[r2SCAN meta-GGA] Y3In in P6_3/mmc: ρ_0λ = 28.9 10⁻¹⁶ Ω m², product of bulk resistivity and mean free path along the most favourable axis = 26.4 10⁻¹⁶ Ω m², worst-axis ρλ product = 30.2 10⁻¹⁶ Ω m², charge-current spin polarization P_j (majority spin positive) = 40 %
[r2SCAN meta-GGA] niobium(II) sulfide (NbS) in P-6m2: G = 106 GPa, elastic modulus = 267 GPa
[r²SCAN+rVV10] Na2ZnSnO4 in Pc, (230) facet (remark: perhaps lowered by a distortion): surface energy γ = 0.8 J/m2
[r2SCAN meta-GGA] La4ZrN4 in C2/m: G = 59 GPa, elastic modulus = 140 GPa
[r2SCAN meta-GGA] Ti4CuN2 in R-3m (remark: the magnetic order is undecided): maximum local moment m_max = 0.08 μ_B, spontaneous magnetization = 0.04 T, Fermi-level spin polarization magnitude = 26 %, energy advantage of parallel spin alignment over the best alternative arrangement = 1 meV per magnetic atom
[HSE06 hybrid DFT] Sb4(AsO4)(PO4)3 in Cm: calculated bandgap energy = 4.8 eV
[r2SCAN meta-GGA] Sr4BiO6 in R-3c: mass density = 5.99 g cm⁻³, E_compound − E_competing phases = 93 meV per atom, E_coh = 4.84 eV/atom
[r²SCAN+rVV10] Pb2Bi2S5 in Pnma: bulk elastic modulus = 39 GPa
[r2SCAN meta-GGA] Hg2SnSiP4 in I-4: high-frequency dielectric constant ε_∞ (r2SCAN) = 13.20
[r2SCAN meta-GGA] Ti63Bi in Fmm2: formation energy = 0.0 eV/atom
[PET-MAD] ZrOsSi in Pnma, temperature: 1600: max(α_a, α_b, α_c) − min(α_a, α_b, α_c) for 300–1600 K (MD, universal ML potential) = 9.1 ×10⁻⁶ K⁻¹
[r2SCAN meta-GGA] LaCoB in P4/nmm: volume = 18 Å3/atom